Crystal  Space group  Theory  Remark  Result  lab value
bcc chromium  -  DFT (r2SCAN)  With all its spins parallel, the crystal lies 260 meV per spin above this order in r2SCAN, which is far less than in the model. So its spins don't follow the model, and none of these values can be relied on; may be wrong, to judge by measurements  Néel temperature 3590 K; MFA critical temperature Tc 4860 K; Weiss temperature -7480 K; spin wave (SW) bandwidth WSW 932 meV; maximum magnon velocity v_max 240 km/s  Néel temperature 308 K
NaLaFeWO6  P21  r²SCAN+U  -  Néel temperature 11 K; MFA critical temperature Tc 17 K; Weiss temperature -25 K; spin wave (SW) bandwidth WSW 2.6 meV  -
ReO3-type iron(III) fluoride  Pm-3m, no. 221  r²SCAN+U  -  Néel temperature 465 K; MFA critical temperature Tc 657 K; Weiss temperature -718 K; spin wave (SW) bandwidth WSW 68 meV; maximum magnon velocity v_max 23 km/s  FeF3 (R-3c): Curie-Weiss temperature -610 K (crystalline); FeF3 (rhombohedral, R-3c): Néel temperature 363.12 K (Mössbauer spectroscopy)
Co2AgRbCl6  C2/c, no. 15  r²SCAN+U+rVV10  -  Néel temperature 13 K; MFA critical temperature Tc 52 K; Weiss temperature -55 K  -
OsLi5O5  C2/m, no. 12  DFT (r2SCAN)  -  Néel temperature 157 K; MFA critical temperature Tc 771 K; Weiss temperature -674 K; spin wave (SW) bandwidth WSW 170 meV; maximum magnon velocity v_max 97 km/s  -
cobalt metaborate (CoB2O4)  C2/c, no. 15  r²SCAN+U  -  Néel temperature 30 K; MFA critical temperature Tc 45 K; Weiss temperature 1.8 K; spin wave (SW) bandwidth WSW 12 meV; maximum magnon velocity v_max 2.8 km/s; slowest spin-wave velocity vsw 1.3 km/s  -
lithium vanadium oxyfluoride (Li2VO2F)  C2/m, no. 12  DFT (r2SCAN)  -  Néel temperature 195 K; MFA critical temperature Tc 471 K; Weiss temperature -161 K; spin wave (SW) bandwidth WSW 197 meV; maximum magnon velocity v_max 34 km/s; slowest spin-wave velocity vsw 0.68 km/s  -
GaCoF5  C2/c, no. 15  r²SCAN+U  -  Néel temperature 2.8 K; MFA critical temperature Tc 7.5 K; Weiss temperature -11 K; spin wave (SW) bandwidth WSW 1.5 meV; maximum magnon velocity v_max 0.78 km/s; slowest spin-wave velocity vsw 0.14 km/s  -